{"compound": "MgK2SiTeSe3", "space_group": "Cm", "method": "AK13", "electron effective mass [mₑ]": 0.72}
{"compound": "AgGaP2Se6", "space_group": "#163", "system": "-0.5% biaxial strain in the (0001) plane", "method": "rev-vdW-DF2", "electron effective mass [mₑ]": 0.17}
{"compound": "ZnAl2S2TeSe", "space_group": "#1", "system": "on the lattice of ZnGa2S2TeSe", "method": "r2SCAN", "electron effective mass [mₑ]": 0.28}
{"compound": "C4H5BrClN3", "space_group": "P-1", "system": "at 0.5 GPa", "method": "r2SCAN+D3(BJ)", "remark": "doubtful", "electron effective mass [mₑ]": 3.82}
{"compound": "LiYbSe2", "space_group": "R-3m", "method": "HSE06", "electron effective mass [mₑ]": 0.40}
{"compound": "BaNa2GeSSe3", "space_group": "#8", "system": "+2% biaxial strain in the (001) plane", "method": "LMBJ", "electron effective mass [mₑ]": 0.64}
{"compound": "carbon dioxide-III", "space_group": "#64", "system": "-2.4% uniaxial strain along [100]", "method": "r2SCAN+D3(BJ)", "electron effective mass [mₑ]": 0.71}
{"compound": "C5FeSe5", "space_group": "#15", "system": "+1% biaxial strain in the (100) plane", "method": "r2SCAN", "electron effective mass [mₑ]": 2.86}